Calculated properties

We ran r²SCAN on the (103) surface of Y3Ni4B4C3 (I4/mmm) (ending in Y over Ni) and found that its WF is 3.42 eV.
We ran r²SCAN on a (111)-oriented full-Heusler Co$_2$FeGa surface (outermost layer Co, subsurface Fe) and found that its WF is 4.05 eV.
When a (101)-oriented LaMgPtGe$_2$ surface (I$\bar{4}$m2) (outermost layer La, subsurface Pt) is calculated with r²SCAN, the WF is 2.25 eV.
We ran r²SCAN on a (11$\bar{2}$0)-oriented Zr$_3$Ti$_3$SiAs$_2$ surface (P$\bar{6}$2m) (outermost layer Ti, subsurface 2 Zr) and found that its WF is 3.88 eV.
We ran r²SCAN on a (101)-oriented CrNi$_2$Ir surface (I$\bar{4}$m2) (outermost layer Ni, subsurface Ni and Ir) and found that its WF is 4.44 eV.
We ran r²SCAN on a (10$\bar{1}$1)-oriented Mg$_2$Ni$_3$P surface (R$\bar{3}$m) (outermost layer half a plane of Mg, subsurface Ni) and found that its WF is 4.04 eV.
When a (111)-oriented Fe$_3$Ir surface (Fm$\bar{3}$m) (outermost layer half a plane of Fe, subsurface Fe and Ir) is calculated with r²SCAN, the WF is 3.99 eV.
When a (110)-oriented Sc$_3$In$_2$Ga surface (P4/mmm) (outermost layer Sc$_3$In$_2$Ga, subsurface Sc$_3$In$_2$Ga) is calculated with r²SCAN, the WF is 3.77 eV.
When the (100) surface of GdNiAl2 (Cmcm) (ending in GdNiAl2 over GdNiAl2) is calculated with r²SCAN, the WF is 4.12 eV.
When a (001)-oriented ordered Ba$_{2.5}$Sr$_{0.5}$Mg$_2$ surface (P4/mmm) (outermost layer Ba, subsurface Mg) is calculated with r²SCAN, the WF is 2.42 eV.
We ran r²SCAN on a (101)-oriented Pt$_5$ZnP surface (P4/mmm) (outermost layer Pt, subsurface Pt and Pt) and found that its WF is 4.97 eV.
We ran r²SCAN on a (103)-oriented BaRu$_2$P$_2$ surface (I4/mmm) (outermost layer Ru, subsurface BaP$_2$) and found that its WF is 3.67 eV.
We ran r²SCAN on a (100)-oriented cubic boron arsenide surface (F$\bar{4}$3m) (outermost layer half a plane of As, subsurface B) and found that its WF is 5.05 eV.
When the (100) surface of LaY4In5 (P4/mmm) (ending in LaY4 over 5 In) is calculated with r²SCAN, the WF is 3.28 eV.
When a (011)-oriented ordered YMg$_{0.25}$Zn$_{0.75}$ surface (Pmmm) (outermost layer YMg, subsurface YZn) is calculated with r²SCAN, the WF is 3.06 eV.
We ran r²SCAN on the (100) surface of SnGe3 (P-4m2) (ending in 2 Ge over SnGe) and found that its WF is 4.60 eV.
When the (111) surface of B2 ScAg (Pm-3m) (ending in Ag over Sc) is calculated with r²SCAN, the WF is 3.52 eV.
When a (001)-oriented ordered Ge$_{0.3125}$Si$_{0.6875}$ surface (P1) (outermost layer Si, subsurface Ge, Si and Ge) is calculated with r²SCAN, the WF is 4.51 eV.
When a (110)-oriented Ti$_5$NbSb$_2$ surface (P$\bar{4}$m2) (outermost layer 2 Sb, subsurface 2 Ti) is calculated with r²SCAN, the WF is 4.52 eV.
We ran r²SCAN on a (001)-oriented La$_3$Au$_4$Zn$_4$ surface (Immm) (outermost layer La, subsurface 2 Zn) and found that its WF is 2.83 eV.
When the (0001) surface of NiCuSb2 (P-3m1) (ending in Sb over Ni) is calculated with r²SCAN, the WF is 4.57 eV.
When a (100)-oriented Heusler ScCu$_2$In surface (outermost layer half a plane of Cu, subsurface ScIn) is calculated with r²SCAN, the WF is 4.22 eV.
When the (101) surface of W3P (I-42m) (ending in W over W and W) is calculated with r²SCAN, the WF is 4.36 eV.
We ran r²SCAN on a (100)-oriented CoNi$_3$Si$_4$ surface (P2$_1$/m) (outermost layer half a plane of Si, subsurface Si and CoNi) and found that its WF is 4.70 eV.